{"formula": "Cs2LiVO4", "sg": "Cmc21, no. 36", "case": "biaxial ε_∥ = -2%, (001) plane", "xc": "DFT-PBEsol", "remark": "doubtful", "orientationally averaged effective hole mass (harmonic average) [mₑ]": 3.563}